Calculated properties

SCAN predicts that a 2D sheet of WTe2 (biaxial in-plane strain ε = +3%) has a calculated band gap E_g of 0.91 eV.